Formula; Space group; Functional; Remark; ΔH_f [eV per atom]; experiment
NaSc3HgAs4; P-43m; vdW-DF-C09; doubtful: it includes the strain energy of another functional's geometry; -0.53; -
Cu3NiAl4; Im-3m; r2SCAN; doubtful: it includes the strain energy of another functional's geometry; -0.33; -
β-AlGaO3; -; PBEsol+D3(BJ); doubtful: it includes the strain energy of another functional's geometry; -2.49; -
Sn4SeS3; Pm-3m; r2SCAN; doubtful: it includes the strain energy of another functional's geometry; -0.38; -
Ge5Si7; R3; revPBE; doubtful: it includes the strain energy of another functional's geometry; 0.05; -
In6AlGaAs4Sb4; Pm; LAK; doubtful: it includes the strain energy of another functional's geometry; -0.36; -
AgCuS; Cmcm; PBE+D3(BJ); doubtful: it includes the strain energy of another functional's geometry; -0.05; -
Cs3Cu2AuZr3N6; C222; PBEsol; -; -0.55; -
Sb2POCl; P4/nmm; SevenNet-0 (machine-learned potential); -; -0.67; -
SnSi2; I-4m2; RPBE; doubtful: it includes the strain energy of another functional's geometry; 0.17; -
WTa; Ama2; PBE; doubtful: it includes the strain energy of another functional's geometry; 0.08; -
TaVMo2O11; R3m; r2SCAN+rVV10; doubtful: it includes the strain energy of another functional's geometry; -2.40; -
Hf2TiN2; P2/m; PW91; doubtful: it includes the strain energy of another functional's geometry; -1.49; -
delta-WN; P-6m2; PBE; doubtful: it includes the strain energy of another functional's geometry; -0.10; formation enthalpy = -0.127 eV/atom (δ, WC-type, 298 K)
MoP2; Cmc21; PET-OMAD-S (machine-learned potential); -; -0.63; -
W2TiVS5Te3; Cm; r2SCAN+D3(BJ); -; -0.77; -